PBE predicts that In3AlP3As (Amm2) has a V/N of 20.7 Å^3/atom. MACE-MPA-0 (machine-learned potential) gives ordered Sc0.5Al0.5YN2 (P4mm) a V/N of 12.8 Å^3/atom. PET-OMAD-S (machine-learned potential) predicts that Au2IO3 (R-3m) (at 4 GPa) has a V/N of 16.0 Å^3/atom. revPBE predicts that Cd3Na2Te4 (P-43m) (at 1.5 GPa) has a V/N of 34.7 Å^3/atom.